Computed values

* BaSi2O5 (barium disilicate) in Pnma: an estimate of Ce³⁺'s light (r2SCAN+U ΔSCF and a learned potential's force constants, scaled to measurement) estimated energy of Ce³⁺'s 5d-4f emission 3.89 eV
* Ni3ZnO4 in I4/mmm: HSE06 calculated least direct gap 3.84 eV, density 6.85 g/cm³, energy above competing phases 36 meV/atom
* Ru2Zr8N5 in P-3m1: r2SCAN density 7.63 g/cm³, energy above competing phases 182 meV/atom, cohesive energy 6.80 eV/atom, states at Fermi level 0.50 per eV per atom
* Ir2BaO6 in P21/m: r2SCAN volume 14.5 Å³/atom
* InTi4C3 in P63/mmc: r2SCAN magnetic moment 0.00 μB/atom
* ZnCeAsN(101) surface in P4/nmm: r2SCAN+rVV10 surface energy 1.12 J/m2
* ScCsO2 in Pbca: r2SCAN bulk modulus 48 GPa
* MgLi2O2 in P63/mmc: G0W0 from r2SCAN calculated band gap by G0W0 6.77 eV
* Zr2AlC MAX phase in P63/mmc: r2SCAN shear modulus 98 GPa, Young's modulus 236 GPa
* Sc2ZnGeS6 in P21/c: r2SCAN formation energy -1.38 eV/atom
* HgAgTh4(112) surface in I422: r2SCAN+rVV10 surface energy 1.38 J/m2
* Ga2TlEr5 in I4/mcm: r2SCAN elongation of the equilibrium shape 1, flatness of the equilibrium shape 1.04, share of the equilibrium shape on its main form of face 27 %, mean surface energy of the equilibrium shape 1.25 J/m², sphericity of the equilibrium shape 0.97